1. trigonal zinc silicon nitride in #156, aluminum-on-zinc substitution, 1 of 9 replaced: GGA-PBE calculated widest gap near the Fermi level 0.795 eV, calculated gap between filled and empty levels 0.000 eV
2. triclinic GeO6SiSn in #1: rigid-ion Morse (force field) shear modulus (Hill average) 13.01 GPa, Young's modulus (Hill average) 29.34 GPa, highest zone-centre vibration of the computed cell 1004 cm⁻¹, energy of mixing from SnGe2O6 and SnSi2O6 in the C2 structure 4.654 meV/atom, Poisson's ratio (Hill average) 0.128, longitudinal speed of sound in a polycrystal 2.914 km/s
3. As4P3Br3, neutral As vacancy (next to 1 As and 4 Br) in a sheet, 30-atom cell: GGA-PBE (remark: doubtful) work function 5.7 eV
4. TaNbC in P3m1, (11-20) surface, 6.2 Å film: rev-vdW-DF2 calculated band gap 0.0 eV